Simulation summary

Within AM05, Ta2HfC3 (I4/mmm) is found to have a density of states N(E) averaged over approximately EF ± 0.2 eV of 0.281 states/eV per atom.

GeZrS3O (Amm2) was studied in r2SCAN meta-GGA, where its density of states N(E) averaged over approximately EF ± 0.2 eV equals 0.194 states/eV per atom.